Simulation summary

1. surface reaction CH3C(ads) + O(ads) → CH2C(ads) + OH(ads) on Ni(111): rev-vdW-DF2 dTS(C-H), breaking bond 1.47 Å, H···O distance in the TS geometry (bond making) 1.20 Å, transition-state imaginary-mode wavenumber with immobile slab atoms, sign dropped 1470 1/cm, net atomic Bader charges summed over the adsorbate in the transition state -1.00 e, zero-point vibrational energy correction to the forward reaction barrier -0.17 eV
2. N(CH3)2* → CH3NCH2* + H* on Mo(111): rev-vdW-DF2 dTS(C-H), breaking bond 1.55 Å, transition-state imaginary-mode wavenumber with immobile slab atoms, sign dropped 946 1/cm, net atomic Bader charges summed over the adsorbate in the transition state -0.70 e, zero-point vibrational energy correction to the forward reaction barrier -0.13 eV
3. cyclo[C(C(CH)(CH2))CCHC(CH2)CHCH]* + O* → cyclo[C(C(C)(CH2))CCHC(CH2)CHCH]* + OH* on Ru(10-15): rev-vdW-DF2 dTS(C-H), breaking bond 1.40 Å, H···O distance in the TS geometry (bond making) 1.27 Å, transition-state imaginary-mode wavenumber with immobile slab atoms, sign dropped 1615 1/cm, net atomic Bader charges summed over the adsorbate in the transition state -2.01 e, zero-point vibrational energy correction to the forward reaction barrier -0.15 eV
4. Rh(acac)2* + O* → Rh(CH3C(O)CHC(CH2)O)(acac)* + OH* on Rh(111), acac: acetylacetonate: rev-vdW-DF2 dTS(C-H), breaking bond 1.43 Å, H···O distance in the TS geometry (bond making) 1.17 Å, transition-state imaginary-mode wavenumber with immobile slab atoms, sign dropped 1030 1/cm, net atomic Bader charges summed over the adsorbate in the transition state -1.15 e, zero-point vibrational energy correction to the forward reaction barrier -0.13 eV
5. CH3CH2CH2CH* → CH3CH2CH2C* + H* on Ir(211): rev-vdW-DF2 dTS(C-H), breaking bond 1.41 Å, transition-state imaginary-mode wavenumber with immobile slab atoms, sign dropped 592 1/cm, net atomic Bader charges summed over the adsorbate in the transition state -0.13 e, zero-point vibrational energy correction to the forward reaction barrier -0.12 eV